Simulation summary

rev-vdW-DF2 predicts that a (100) thin film of V2Ta3C5 (approx. thickness: 9 Å, orientation: {211} (parent cubic basis), substitution: W for outermost Ta) has a DOS within ~0.2 eV of EF of 0.446 states/eV per atom. r2SCAN meta-GGA gives orthorhombic dihafnium nitride (Hf2N) (Pnnm, orthorhombic) a DOS within ~0.2 eV of EF of 0.388 states/eV per atom. OFR2 predicts that hexagonal GaPd2La (P63/mmc, hexagonal) has a DOS within ~0.2 eV of EF of 0.529 states/eV per atom. HSE06 hybrid DFT gives a (110)-oriented surface of tetragonal TiSc4N5 (I4/mmm, tetragonal) (4.4 Å thick) a DOS within ~0.2 eV of EF of 0.162 states/eV per atom. r²SCAN+SOC predicts that the (100) surface of Sr2Pd2Bi3 (C2/m) (5.3 Å film) has a DOS within ~0.2 eV of EF of 0.285 states/eV per atom. r2SCAN meta-GGA gives the (100) surface of Ag5Sn (Cmmm) (6.3 Å film) a DOS within ~0.2 eV of EF of 0.374 states/eV per atom. GGA-PBEsol predicts that a (0001)-oriented surface of rhombohedral CuAg8 (R-3, rhombohedral) (20.8 Å thick) has a DOS within ~0.2 eV of EF of 0.283 states/eV per atom. GGA-PBEsol gives a (010)-oriented surface of monoclinic TiY5N6 (C2/m, monoclinic) (15.1 Å thick) a DOS within ~0.2 eV of EF of 0.232 states/eV per atom. GGA-PBEsol gives the (100) surface of Nb2WMo6 (C2/m) (12.1 Å film) a DOS within ~0.2 eV of EF of 0.681 states/eV per atom. GGA-PBEsol predicts that a (10-10)-oriented surface of trigonal Sn2Cu3Ni6Sb (P-3m1, trigonal) (10.8 Å thick) has a DOS within ~0.2 eV of EF of 0.643 states/eV per atom. r2SCAN meta-GGA gives a (100)-oriented surface of tetragonal SnNiBaGe2 (I4mm, tetragonal) (6.9 Å thick) a DOS within ~0.2 eV of EF of 0.581 states/eV per atom. HSE06 hybrid DFT gives cubic Al2NiRh (Fm-3m, cubic) a DOS within ~0.2 eV of EF of 0.464 states/eV per atom and an average vF of 6.392 10⁵ m/s. r2SCAN meta-GGA gives a (10-10)-oriented surface of trigonal Zn2AgAu2Sr (P-3m1, trigonal) (15.4 Å thick) a DOS within ~0.2 eV of EF of 0.350 states/eV per atom. AM05 predicts that a (100)-oriented surface of tetragonal La4SrTe5 (I4/mmm, tetragonal) (4.5 Å thick) has a DOS within ~0.2 eV of EF of 1.188 states/eV per atom. BEEF-vdW gives a (100)-oriented surface of monoclinic Cu3Ni2Y2 (C2/m, monoclinic) (13.2 Å thick) a DOS within ~0.2 eV of EF of 0.548 states/eV per atom. r2SCAN meta-GGA predicts that trigonal Ga2Ir2ScMg (P-3m1, trigonal) has a DOS within ~0.2 eV of EF of 0.241 states/eV per atom. r²SCAN+D3(BJ) gives Rh4Zn3Sb (I4/mmm) a DOS within ~0.2 eV of EF of 0.194 states/eV per atom. N12 predicts that hexagonal Cu2Nb (P6/mmm, hexagonal) has a DOS within ~0.2 eV of EF of 0.315 states/eV per atom and an average vF of 5.262 10⁵ m/s. AM05 gives a (100)-oriented surface of tetragonal NiPtFeMo (I-4m2, tetragonal) (7.2 Å thick) a DOS within ~0.2 eV of EF of 1.087 states/eV per atom, a spin polarisation in the vicinity of the Fermi level of -15.20 % and a highest spin moment of any atom of 2.821 Bohr magnetons. r2SCAN meta-GGA gives a (110) thin film of AlRu4Ta2Ti (thickness ≈ 9 Å, Ag substituted for the outermost Al) a DOS within ~0.2 eV of EF of 0.603 states/eV per atom. DFT-LDA predicts that a (010) thin film of Sc6SiSe5 (approx. thickness: 12 Å, orientation: {110} (parent cubic basis), substitution: Al for outermost Sc) has a DOS within ~0.2 eV of EF of 0.336 states/eV per atom. r²SCAN+rVV10 predicts that a (100)-oriented surface of orthorhombic nickel bismuthide (NiBi) (Cmcm, orthorhombic) (3.7 Å thick) (remark: doubtful) has a DOS within ~0.2 eV of EF of 0.654 states/eV per atom. SCAN+rVV10 predicts that a (11-20)-oriented surface of hexagonal Sc4MgC2S (P-6m2, hexagonal) (8.4 Å thick) has a DOS within ~0.2 eV of EF of 0.467 states/eV per atom. r2SCAN meta-GGA gives a (10-10)-oriented surface of trigonal GaRh3Sc2 (P-3m1, trigonal) (7.6 Å thick) a DOS within ~0.2 eV of EF of 0.529 states/eV per atom. GGA-PBEsol gives a (11-20)-oriented surface of trigonal Nb3TiC2P2 (P3m1, trigonal) (4.9 Å thick) a DOS within ~0.2 eV of EF of 0.496 states/eV per atom. GGA-PBEsol gives a (100)-oriented surface of tetragonal AlCoTi (I4mm, tetragonal) (7.0 Å thick) a DOS within ~0.2 eV of EF of 0.931 states/eV per atom. HSE12 predicts that a (11-20)-oriented surface of rhombohedral ordered Hf0.5Ti1.5CN (R3m, rhombohedral) (7.7 Å thick) has a DOS within ~0.2 eV of EF of 0.223 states/eV per atom. mBEEF predicts that a (110)-oriented surface of tetragonal Al3IrFe2 (P4/mmm, tetragonal) (6.2 Å thick) has a DOS within ~0.2 eV of EF of 0.600 states/eV per atom, a spin polarisation in the vicinity of the Fermi level of -35.70 % and a highest spin moment of any atom of 2.269 Bohr magnetons. N12 gives the (100) surface of V5Ga3 (I-4m2) (9.1 Å film) a DOS within ~0.2 eV of EF of 0.941 states/eV per atom. r2SCAN meta-GGA predicts that a (100)-oriented surface of orthorhombic Pt2LaGe (Pnma, orthorhombic) (3.8 Å thick) (remark: doubtful) has a DOS within ~0.2 eV of EF of 0.526 states/eV per atom. r2SCAN meta-GGA predicts that a (100) thin film of Ir2SrSi2 (thickness: approx. 8 Å, indexing: ordered cell, substitution: Co for outermost Ir) has a DOS within ~0.2 eV of EF of 0.633 states/eV per atom. r2SCAN meta-GGA predicts that a (11-20)-oriented surface of rhombohedral ScCaSe2 (R-3m, rhombohedral) (3.9 Å thick) has a DOS within ~0.2 eV of EF of 0.964 states/eV per atom.